With B3LYP, we obtain for 8H hexagonal perovskite Ta$_{3}$Ba$_{4}$LiO$_{12}$ a length of lattice vector a of 5.852 angstrom and a lattice constant c of 19.350 angstrom. Experiment gives it a = 5.802, c = 19.085 Å (8H perovskite).
With evGW0, we obtain for wolframite-type TaInO$_{4}$ (single point on the r2SCAN geometry) a calculated energy gap of 5.96 eV.